Q: What does PET-OMAD-S+D3(BJ) (machine-learned potential) give for GaB3N3P in P3m1?
A: The wavenumber of the lowest-lying optical phonon at the Brillouin zone centre (negative if imaginary) is -38.95 cm⁻¹.

Task: estimate the PET-MAD-S 1.6 (machine-learned potential) result for In2AlNSb2 in C2/m.
Answer: wavenumber of the lowest-lying optical phonon at the Brillouin zone centre (negative if imaginary) 15.27 cm⁻¹